First-principles data

crystal & symmetry & theory & ΔH_f [eV per atom] \\
\hline
Li3Ca2TaS6 & C2/m & r2SCAN & -1.71 \\
NbCoSn half-Heusler & - & r2SCAN & -0.30 \\
Ba3Al2MoO8 & P-3m1 & r2SCAN+U & -3.00 \\
Ca₂Rh₅ZnSi₂ & P4/mbm & r2SCAN & -0.78 \\
Sc₁₂InAl₃ & P4/mmm & r2SCAN & -0.28 \\
C₁₁H₇N & P2₁ & r2SCAN+rVV10 & 0.06 \\
Ba2TaVS6 & C2/m & r2SCAN & -1.72 \\
La₃Pt₈Ga₃ & C2/m & r2SCAN & -1.07 \\